First-principles data

When yttrium orthoaluminate (YAlO₃) in R3̄c is calculated with PBEsol, the relative energy vs. the I4/mcm polymorph is -19.19 meV/atom.
When rhombohedral perovskite lanthanum aluminate is calculated with LDA, the relative energy vs. the I4/mcm polymorph is -0.050 meV/atom.
We ran MACE-MPA-0 (machine-learned potential) on cubic strontium stannate in Pm3̄m and found that its relative energy vs. the I4/mcm polymorph is 35.64 meV/atom.
When TlAlF4 in C2/c is calculated with PBEsol, the relative energy vs. the I4/mcm polymorph is -2.83 meV/atom.